Q: What does r²SCAN give for C on Si's site near Si on Ti's site in pentatitanium trisilicide in No. 193 (replacing one 4d Ti atom) (remark: probably only metastable against splitting into two defects)?
A: The C offset from the closest perfect-lattice Si site is 0.41 Å.